First-principles data

a shorted capacitor of polar (Pca21) Hf0.5Zr0.5O2 (001) between Si-ended CoSi2(001) electrodes (8 cation planes thick, ordered alloy, fluorite-type CoSi2 strained to fit the film, abrupt single-domain model, polarization counted from cubic fluorite, with 1/2 O added and 1/2 H added for each outermost cation at its top interface, polarized toward the top interface, at the interface that the polarization points away from) was studied in r2SCAN+rVV10 (remark: not checked against measurements; the electrode is strained by up to 5.1%; an electrode reconstructed), where its N_contacts/A for O(film)–Si(electrode) equals 7.6 per nm², its minimum d(O–Si) across the interface (film O, electrode Si) equals 1.68 Å, its average O(film)–Si(electrode) bond length equals 1.68 Å, its N_contacts/A for Zr(film)–Si(electrode) equals 11.4 per nm², its minimum d(Zr–Si) across the interface (film Zr, electrode Si) equals 3.10 Å and its average Zr(film)–Si(electrode) bond length equals 3.28 Å.